Simulation summary

[HSE06 on r²SCAN geometries] amorphous form of In₂O₃, O atom (bonded to 4 In; 3.25 Å from the defect) at an O vacancy holding two H (charge 0; as two H on metals; the missing O was bonded to 4 In; nearest metals In at 2.0 Å, In at 2.2 Å, In at 2.3 Å, In at 2.6 Å and In at 3.7 Å) (remark: such values missed their lab check; a learned potential made the glass; the sign means little, as η is near 1): quadrupole coupling C_Q of ¹⁷O = -2.06 MHz
[r²SCAN+rVV10] polar Pca2₁ orthorhombic Hf₀.₅Zr₀.₅O₂, +1% biaxial strain relative to the polar phase's (001) plane, lowest-energy orientation for this phase, one Hf₁₆Zr₁₆O₆₄ SQS cell: effective coordination number of Hf = 6.7, mean bond length of Hf = 2.137 Å, effective coordination number of Zr = 6.7, mean bond length of Zr = 2.150 Å, effective coordination number of O = 3.4, mean bond length of O = 2.142 Å
[non-spin-polarized r²SCAN+rVV10//rev-vdW-DF2 in VASP] the reaction CCHCHCC* → CCHCHC* + C* on Ir(211) (remark: the same calculation in rev-vdW-DF2 missed its lab check; these minima needn't be the lowest): forward barrier from the local minimum just before the transition state = 1.001 eV, reverse barrier from the local minimum just after the transition state = 0.091 eV
[scalar-relativistic LDA] pair of neutral Li and Be atoms in vacuum, pair energy minus the sum of the isolated-atom energies, lowest state found (remark: not checked against measurements): interaction energy (0.05 Å apart) = 2668.9 eV, interaction energy (0.07 Å apart) = 1734.7 eV, interaction energy (0.1 Å apart) = 1069.6 eV, interaction energy (0.125 Å apart) = 777.9 eV, interaction energy (0.15 Å apart) = 594.2 eV, interaction energy (0.2 Å apart) = 379.6 eV
[DFT (r2SCAN)] Si dangling bond (two Si and one O back bonds) near the interface of HfO₂ on Si(001) with a SiO₂ interlayer, 0.6 Å into the Si from interface 1, the upper (001) face of Si against SiO2, total charge 0, reaction: Si• + NH3 → Si-NH2 + H (remark: one path at one site in one model; the bonds that change differ from those named; the released atom ends up bonded, not free; may include a change elsewhere in the stack; the products have a lower arrangement; not checked against measurements): energy of the final state relative to the neutral dangling bond alone and NH3 in the gas = -0.46 eV
[hybrid DFT (HSE06)] diamond cubic Si in Fd-3m, interstitial N (remark: a lower state may be missing; this method missed its lab check on levels): zero phonon line (electron capture at charge +1) = 0.64 eV
[DFT (r2SCAN)] amorphous phase of In-Ga-Zn-O with 1:3:6 cation stoichiometry, O atom (bonded to 1 Ga and 2 Zn; to 1 Ga and 3 Zn without the defect; 3.52 Å from the defect) at an O vacancy holding two H (charge +2; as one H on metal and a hydroxyl; the missing O was bonded to 1 Ga and 3 Zn; nearest metals Ga at 1.7 Å, Zn at 2.0 Å, Zn at 2.1 Å, Zn at 2.4 Å and Ga at 3.3 Å) (remark: not checked against measurements; a learned potential made the glass; includes a lasting rearrangement of the glass; without the cell's charged background, about 0.2 eV higher per unit of positive charge; with the core hole its sign may differ): initial-state O 1s binding-energy shift (relative to its element's mean in the defect-free film) = -0.30 eV, initial-state O 1s binding-energy shift (relative to the same atom without the defect) = -0.57 eV
[B2GP-PLYP-D3(BJ)//ωB97X-D3(BJ)] the gas-phase dissociative electron attachment e⁻ + SeF4 → SeF3⁻ + F (remark: not checked against measurements): thermochemical threshold energy at 0 K = 0.62 eV
[optB88-vdW//rev-vdW-DF2] the reaction Al(CH3CH(CH2)CH3)Cl2* → Al(CH3CH(CH2)CH3)Cl* + Cl* on Al/Ir-terminated IrAl(110) (remark: this method puts whole depositions too far uphill): reaction energy (each species adsorbed separately) = 0.15 eV
[r²SCAN-D4//ωB97X-D3(BJ)] H⁻ production by DEA to gas-phase TaHCl with TaCl as the neutral fragment (remark: not checked against measurements; includes a large, rough spin-orbit shift; a ground state's spin is unsure): thermochemical threshold energy at 0 K = 2.48 eV
[rev-vdW-DF2] Langmuir–Hinshelwood reaction of Ta(NH)Br₄* with H* yielding Ta(NH)Br₃* and HBr* on N-terminated epsilon-TaN(10-11) (remark: this method puts whole depositions too far uphill): reaction energy (each species adsorbed separately) = 1.59 eV
[HISS] wurtzite GaN in P63mc, In on Ga's site next to a vacancy of N, net spin 0 μB at charge +1 and 1 μB at charge 0 (remark: such values missed their lab check): emission width at 0 K (hole capture at charge 0) = 0.41 eV
[DD-RSH-CAM] α-trisilicon tetranitride, Sn substituting for Si (Sn_Si), 6c Wyckoff site, 4 N neighbors, mean distance 1.74 Å (remark: this charge state isn't settled): distance from the Sn atom to its nearest neighbour, N (charge +1) = 1.93 Å, displacement of the Sn atom from the lattice site (charge +1) = 0.16 Å, distance from the Sn atom to its nearest neighbour, N (charge 0) = 1.94 Å, displacement of the Sn atom from the lattice site (charge 0) = 0.09 Å, distance from the Sn atom to its nearest neighbour, N (charge -2) = 2.14 Å, displacement of the Sn atom from the lattice site (charge -2) = 1.79 Å
[ωB97M-V//ωB97X-D3(BJ) (ωB97X-V for some structures)] intermediate species in the vapor-phase ligand exchange of WCl₅ with AlH₃ producing WHCl₄ and AlH₂Cl, doublet, with both the old and the new bonds, off the path (remark: not checked against measurements; strong spin-orbit coupling is left out): enthalpy at 298 K relative to the separated reactants = -145.6 kJ/mol
[DFT (r2SCAN)] amorphous phase of In-Ga-Zn-O with 10:1:1 cation stoichiometry, In atom (with a share of the trapped electrons; neighbours O at 2.07, 2.08 and 2.20 Å; nearest metal Zn at 3.06 Å; 2.7 Å from the defect) at interstitial H (charge -1; as a hydroxyl; nearest metals In at 2.6 Å, In at 2.6 Å, In at 2.6 Å, In at 2.7 Å and In at 3.4 Å) (remark: not checked against measurements; a learned potential made the glass; it may ionize in a larger cell; metals trap two of the electrons, and in HSE06 such forms are almost never as stable as charge +1; without the cell's charged background, about 0.2 eV higher per unit of positive charge; with the core hole its sign may differ): initial-state In 1s binding-energy shift (relative to its element's mean in the defect-free film) = 0.49 eV, initial-state In 1s binding-energy shift (relative to the same atom without the defect) = 0.10 eV
[ωB97X-D3(BJ)] gaseous ZrF4(py), name: tetrafluoro(pyridine)zirconium: largest F-Zr-N angle = 177 degrees